HfPt6Ag (P4/mmm) by DFT (r2SCAN) → net spin moment 0.00 μB per atom